DFT results

When OH-terminated 4H-SiC(0001) (one OH per surface Si atom) (1.80 nm² cell) is calculated with r2SCAN+rVV10 (remark: on the hexagonally stacked one of this polytype's two terraces), the highest occupied level of the slab relative to vacuum is -5.77 eV and the slab CBM vs. vacuum is -2.99 eV.
When an inhibitor layer of p-toluidine (bound by toluidine + OH* → C7H8N* + H2O) on amorphous HfO2 with 6.7 OH per nm² (1.19 nm² cell, 0.8 molecules per nm²) is calculated with r2SCAN+rVV10 (remark: one patch of a glass that a learned potential made), the highest occupied level of the slab relative to vacuum is -4.65 eV and the slab CBM vs. vacuum is -1.40 eV.
When an inhibitor layer of butanethiol (bound by BuSH → C4H9S* + H*, opening a bond of the surface) on Si0.5Ge0.5(100) with Si–Ge dimers each carrying OH on the Si and H on the Ge, the OH alternating sides along the row (1.22 nm² cell, 0.8 molecules per nm²) is calculated with r2SCAN+rVV10 (remark: this layer may not form), the highest occupied level of the slab relative to vacuum is -4.48 eV and the slab CBM vs. vacuum is -2.91 eV.